DFT results

MnZn₁₂ [#204] / DFT-r2SCAN / N(E) within ~0.4 eV of EF 0.355 states/eV per atom / spin polarization near the Fermi level -9.87 % / largest local magnetic moment (spin contribution) 3.611 μ_B
TaTiVCu [#40] / r2SCAN+D3(BJ) / N(E) within ~0.4 eV of EF 0.971 states/eV per atom / ΔE_mix vs. P42/mmc Ti₂VCu and P42/mmc Ta₂VCu -17.39 meV per atom
Hf₂V₃NbN₆ [#187] / DFT-HSE06 / N(E) within ~0.4 eV of EF 0.268 states/eV per atom
Zr₂Se [#63] / DFT-HSE06 / N(E) within ~0.4 eV of EF 0.435 states/eV per atom
HfZr₃V₄Ge₄ [#107] / DFT-r2SCAN / N(E) within ~0.4 eV of EF 0.454 states/eV per atom / largest normal-mode wavenumber at the simulation cell's Brillouin-zone center 316.5 1/cm / ΔE_mix vs. P4/nmm HfVGe and P4/nmm ZrVGe 0.634 meV per atom
Ta4CO3 [Pm-3m] / DFT-r2SCAN / N(E) within ~0.4 eV of EF 0.538 states/eV per atom
In₆SbPTe₄ [#12] / OFR2 / N(E) within ~0.4 eV of EF 0.302 states/eV per atom
β-Nb2N [P-31m] / DFT (LDA) / N(E) within ~0.4 eV of EF 0.425 states/eV per atom